At the PBE level, CuPt-ordered In₀.₅Ga₀.₅As(112̄0) surface (R3m) (4.2 Å film) shows an electron affinity χ of 3.5 eV. According to HSEsol, the (11-20) surface of SnSi3 (P3m1) (6.0 Å film, hydrogen-capped) has an electron affinity χ of 2.9 eV. At the PBEsol level, alpha-quartz silica(0001) surface (P3₂21) (9.1 Å film) shows an electron affinity χ of 4.7 eV. Experiment gives SiO2 (phase not stated) an electron affinity of 0.9 eV. According to PBE, w-boron nitride(112̄0) surface (5.1 Å film) has an electron affinity χ of 2.6 eV. In experiments on BN (cubic, F-43m), the electron affinity is -0.3 eV. According to HSE06@PBE, the (110) surface of NbNO (I41md) (8.4 Å film) has an electron affinity χ of 3.9 eV. At the HSE06 level, tetragonal Cd1 S3 Zn2(100) surface (I4̄m2) (7.9 Å film) shows an electron affinity χ of 3.6 eV. At the PBE level, monoclinic O5 Ta1 V1(010) surface (P2₁/m) (7.5 Å film) shows an electron affinity χ of 5.0 eV. According to PBE+D3(BJ), wurtzite cadmium selenide(101̄0) surface (P6₃mc) (3.7 Å film) has an electron affinity χ of 3.8 eV. In the lab, CdSe (wurtzite, P63mc) shows an electron affinity of 4.95 eV (300 K). According to PBE, the (10-10) surface of hexagonal diamond Si (P63/mmc) (6.7 Å film, hydrogen-capped) has an electron affinity χ of 3.6 eV. At the r2SCAN+D4 level, a nanosheet of monoclinic Al1 In1 S3 (Cm) (3 layers) (remark: doubtful) shows an electron affinity χ of 5.6 eV. According to LDA, the (110) surface of zinc-blende GaSb (F-43m) (6.6 Å film) has an electron affinity χ of 4.8 eV. As measured, it has an electron affinity of 4.06 eV (single crystal, (110) face, photoelectric threshold minus gap). According to PBE+D3, a neutral Te vacancy (site 1 of 4) in a sheet of BiSb3Se2Te4 (20-atom cell) (remark: doubtful) has an electron affinity χ of 4.2 eV. According to PBE, the (010) surface of Ga2GeSiO7 (Cm) (8.2 Å film) has an electron affinity χ of 4.7 eV. At the PBE level, a (112̄0)-oriented film of ordered AlP₀.₂₅As₀.₅Sb₀.₂₅ (about 8 Å thick (on the ordered crystal's own axes), with N for the outermost Sb) shows an electron affinity χ of 3.9 eV. According to LDA, rhombohedral ordered Hg₀.₈Zn₀.₂Te(112̄0) surface (R3m) (4.5 Å film) has an electron affinity χ of 3.7 eV. According to HSE06, rhombohedral aluminum carbide(112̄0) surface (5.0 Å film) has an electron affinity χ of 4.2 eV.